With AM05, we obtain for Sr2Zn2HgAl (space group P-6m2, no. 187) (remark: doubtful: the cell and its end members may not have kept one structure) a mixing energy relative to Sr2Zn3Al and Sr2Hg3Al in the P-6m2 structure of 0.619 meV/atom.